Computed values

PBE predicts that HgMg3S4 (space group Pm) (at 4.5 GPa) has a m_e* of 0.23 m₀.
PBE+D3 predicts that Al3As2Sb (space group P3m1) (remark: doubtful) has a m_e* of 0.34 m₀.
AM05 gives In3GaAlP5 (space group Imm2) a m_e* of 0.12 m₀.
PW91 predicts that SnWO5 (space group I4mm) has a m_e* of 0.82 m₀.
PBEsol gives Mg2Cl3Br (space group P-6m2) a m_e* of 0.36 m₀.
PBE gives Ba2InTaO6 (space group P4/mmm) (remark: doubtful) a m_e* of 0.47 m₀.
PBE predicts that willemite-II Si3N4 (space group I-43d) (-2.4% strain applied along the [111] axis) (remark: doubtful) has a m_e* of 0.75 m₀. As measured, Si3N4 (amorphous) has an electron mass of 0.5 m_e (film, approximate value).
r2SCAN predicts that Y2InGaO6 (space group P-6m2) (+1% uniaxial strain along [11-20]) has a m_e* of 0.41 m₀.
PBE predicts that MgSn5O6 (space group P4mm) has a m_e* of 0.37 m₀.
PBE+D4 gives GaP (space group R-3m) (+1% biaxial strain in the (11-20) plane) (remark: doubtful) a m_e* of 0.26 m₀. In the lab, GaP (F-43m) shows an electron mass of 0.334 m_e (n-type, cyclotron mass, B along [110], pulsed-field cyclotron resonance).
LDA predicts that SnPbO3 (space group Amm2) (-2.4% biaxial strain in the (001) plane) has a m_e* of 0.29 m₀.
PBEsol predicts that Mg2SnSiN4 (space group Aem2) has a m_e* of 0.24 m₀.
PBE+D3 gives GaAlP2 (space group P3m1) (+1.5% uniaxial strain along [11-20], other dimensions held) a m_e* of 0.38 m₀.
LDA predicts that As2O5 (space group Fdd2) ((100) biaxial strain, ε = +1.2%) has a m_e* of 0.66 m₀.
r2SCAN+rVV10 predicts that B2NP (space group P3m1) has a m_e* of 0.41 m₀.
PBEsol gives InScN2 (space group P3m1) a m_e* of 0.20 m₀.
r2SCAN gives Li2GaInO4 (space group C2/m) a m_e* of 0.38 m₀.
PBE gives Bi4Ti3O12 (space group C2/m) a m_e* of 0.63 m₀.
optB88-vdW gives Pb2TiHfO6 (space group Pmm2) (under biaxial strain of -3% in the (001) plane, other dimensions fixed) (remark: doubtful) a m_e* of 0.99 m₀.
LDA predicts that Ca2MgH4Bi2O10 (space group P-1) has a m_e* of 0.50 m₀.
r2SCAN predicts that cubic BaTiO3 (space group Pm-3m) (under biaxial strain of +2.4% in the (001) plane, other dimensions fixed) has a m_e* of 0.68 m₀. In experiments on BaTiO3 (P4mm), the electron mass is 6.5 m_e (n-type).
LDA (VWN) predicts that In2O2ClBr (space group Pmm2) has a m_e* of 0.27 m₀.
optB88-vdW gives SnSi4C5 (space group P3m1) a m_e* of 0.37 m₀.
PBE+D3(BJ) gives Zn2Sn3O8 (space group C2/m) (under 3 GPa pressure) a m_e* of 0.21 m₀.
PBEsol gives Sr2BiNbO6 (space group Pmm2) (under 8 GPa pressure) (remark: doubtful) a m_e* of 1.36 m₀.
GFN1-xTB (tight binding) gives Mo2S3Se (space group Pmm2) (under biaxial strain of +3.6% in the (010) plane, other dimensions fixed) (remark: doubtful: it relaxed to a cell whose proportions differ from the given one's by over 8%) a m_e* of 0.80 m₀.
PBE predicts that GeSi5 (space group Imm2) (remark: doubtful) has a m_e* of 0.27 m₀.
PBE+D3 gives Na2Ba6BiSbO12 (space group R-3) a m_e* of 0.72 m₀.
MS2 predicts that CuGaCl4 (space group Cmmm) (under 8 GPa pressure) has a m_e* of 0.33 m₀.
PBE gives MgMnOS (space group Cm) a m_e* of 0.40 m₀.
PBE+D3 gives rock-salt CaS (space group Fm-3m) ((001) biaxial strain, ε = +1.5%) (remark: doubtful) a m_e* of 0.43 m₀.
PBE+D3 predicts that GaInAl2N4 (space group P4/mmm) (under 4 GPa pressure) has a m_e* of 0.27 m₀.